Formula & Case & Functional & Largest C-Pt-N angle [degrees] \\
\hline
gaseous PtMe3(NH2) & name: amidotrimethylplatinum & ωB97X-D3(BJ) & 141 \\